Computed values

LDA run on Ba2SrTeS2 (Cm) (remark: doubtful: it includes the strain energy of another functional's geometry) finished: Ba2SrS3–Ba2SrTe3 mixing energy (P-3m1 endmembers as reference) = 50.80 meV atom⁻¹